DFT results

the reaction Si3H8* → SiH3SiHSiH3* + H* on Si-terminated NbSi2(10-12) was studied in harmonic transition-state theory on RPBE//rev-vdW-DF2 (remark: it probably has a faster way to split), where its base-10 logarithm of the forward reaction rate constant in s⁻¹ at 200 °C equals 11.2, its base-10 logarithm of the forward reaction rate constant in s⁻¹ at 300 °C equals 11.5, its base-10 logarithm of the forward reaction rate constant in s⁻¹ at 400 °C equals 11.8, its log10 of the reverse reaction rate per site in s⁻¹ at unit coverages and 300 °C equals 2.8 and its log10 of the reactive sticking probability at 300 °C equals -6.0. the reaction Ir(acac)* + H* → Ir* + Hacac* on Ir(111) (Hacac: acetylacetone (enol), acac: acetylacetonate) was studied in harmonic transition-state theory on optB88-vdW//rev-vdW-DF2 (remark: the same calculation in rev-vdW-DF2 missed its lab check on barriers; only an estimate, as no saddle converged), where its log10 k_fwd (s⁻¹ per site, unit coverages) at 200 °C equals -1.9, its log10 k_fwd (s⁻¹ per site, unit coverages) at 300 °C equals 0.9, its log10 k_fwd (s⁻¹ per site, unit coverages) at 400 °C equals 2.8 and its log10 of the reverse reaction rate per site in s⁻¹ at unit coverages and 300 °C equals 7.9.